Simulation summary

gaseous SnBrI, name: bromoiodotin / binary-encounter-Bethe (BEB) theory on G0W0 levels//ωB97X-D3(BJ) (remark: not checked against measurements) / electron impact energy at maximum σ$_{ion}$ 52 eV
gaseous MgCl(NiPr2), name: chloro(diisopropylamido)magnesium / binary-encounter-Bethe (BEB) theory on G0W0 levels//ωB97X-D3(BJ) (remark: not checked against measurements) / electron impact energy at maximum σ$_{ion}$ 70 eV